According to r2SCAN on HSE06 geometries, Pd substituting for Zn in wurtzite OZn (P63mc) (charge +2, spin 1, about C3v symmetry, nucleus: Zn with 4 O at 1.92 to 2.06 Å, 3.02 Å from the atom with the most spin, mean of 3 alike) has a zinc-67 nuclear quadrupole coupling constant (NQCC) of 28.8 MHz and a net spin within the atom's Voronoi cell of 0.000 electrons.